Calculated properties

| crystal | system | functional | remark | activation barrier from the adsorbed reactant [eV] |
|---|---|---|---|---|
| reaction Ru(C6H6)(chd)* → Ru(chd)* + C6H6* on Ru(0001) precovered with 7.5 H per nm² | 1.59 nm² cell, chd: 1,3-cyclohexadiene | r2SCAN+rVV10//rev-vdW-DF2 | the same calculation in rev-vdW-DF2 missed its lab check on clean surfaces' barriers; the path may rise further; only an estimate, as no saddle converged | 1.02 |
| the reaction AlH2I* → AlH2* + I* on Mo(110) | - | optB88-vdW//rev-vdW-DF2 | the same calculation in rev-vdW-DF2 missed its lab check; a bond is so stretched that an adsorbate may be little more than its pieces | 0.04 |